Calculated properties

intermediate formed during Ti–O scission of the TiO2 model cluster Ti(OH)2F-OTi(OH)3 by aqueous HCl, 3 further explicit waters, etchant at 1 mol/L, its parts already together, a path on which the metal first binds the new group; at this point: with the bond whole and a new group other than water on the metal; ωB97M-V/SMD//B3LYP-D4; Ti-O Wiberg bond order (bond to the leaving group): 0.48; intrinsic atomic orbital charge on the central Ti: 1.36 e; intrinsic atomic orbital charge on the leaving O: -0.80 e; Ti-Cl Wiberg bond order (new bond): 0.63
second transition state for cleavage of the Ti–O bond in the TiO2 cluster model Ti(OH)3-OTi(OH)3 by HF2⁻ in water, 3 further explicit waters, etchant at 1 mol/L, a path on which the metal first binds the new group; at this point: Ti-F forms; ωB97M-V/SMD//B3LYP-D4; Ti-O Wiberg bond order (bond to the leaving group): 0.59; intrinsic atomic orbital charge on the central Ti: 1.40 e; Ti-F Wiberg bond order (forming bond): 0.15
intermediate formed during Ti–O scission of the TiO2 model cluster Ti(OH)3-OTi(OH)3 by aqueous HF, 2 further explicit waters, etchant at 1 mol/L, a path on which the metal first binds the new group; at this point: with the bond whole and a new group other than water on the metal; ωB97M-V/SMD//B3LYP-D4; Ti-O Wiberg bond order (bond to the leaving group): 0.74; intrinsic atomic orbital charge on the central Ti: 1.52 e; intrinsic atomic orbital charge on the leaving O: -0.73 e; Ti-F Wiberg bond order (new bond): 0.68